Calculated properties

| Crystal | Symmetry | Theory | Result |
|---|---|---|---|
| MnRuRhZn | F-43m | r²SCAN | wavelength at the reflectance minimum 460 nm; minimum reflectance of the dip 55 % |
| ZnCo3Mn2 | Cmmm | r²SCAN | real part ε1 of the complex permittivity for 633 nm light 3.5; imaginary dielectric function ε2(633 nm) 17 |
| YTi2Ru3 | P4/mmm | r²SCAN | color coordinate L* 80; a* value 3; CIELAB b* 0.00; CIELAB chroma C* 3 |
| LaNi9Ge2 | I41/amd | r²SCAN | lanthanum electric field gradient (Vzz) 4.42 ×10²¹ V/m²; EFG asymmetry (La) 0.00; abs(CQ) for La 22.0 MHz; highest La NQR frequency 4.71 MHz; germanium electric field gradient (Vzz) 6.49 ×10²¹ V/m²; EFG asymmetry (Ge) 0.22 |
| La3ZnAl2 | P-3m1 | r²SCAN | rigidity modulus 27.5 GPa; Young's modulus 69.5 GPa; Poisson ratio (ν) 0.26; D_calc 5.40 g/cm^3; bulk modulus of elasticity 48.8 GPa; universal elastic anisotropy index 1.3 |
| Tb2PmTl3S6 | C2/m | r2SCAN+rVV10 | density of states effective mass for electrons 4.0 m_e; Nc at 300 K 2e+20 cm^-3; energy separation to the next conduction band 0.01 eV; effective hole mass 0.36 m_e; DOS effective mass m*_DOS (holes) 0.39 m_e; effective density of states at the valence band edge at 300 K 6e+18 cm^-3 |
| InAuS2 | P63/mmc | HSE06 | calculated Eg (direct) 2.06 eV; calculated band gap in the presence of spin-orbit coupling 1.81 eV; calculated SOC-corrected minimum direct gap 1.96 eV |
| rhombohedral Li3In2P3O12 | - | r2SCAN shifted to the HSE06 gap | photon energy at which the direct absorption coefficient reaches 1 μm⁻¹ 6.75 eV; calculated absorption threshold measured from the band-gap energy 0.82 eV; photon energy at which the direct absorption coefficient reaches 10 μm⁻¹ 7.29 eV; α_direct at λ = 589 nm 0.00 per μm; theoretical maximum power conversion efficiency of a 0.5 μm thick solar cell from direct absorption 0.0 % |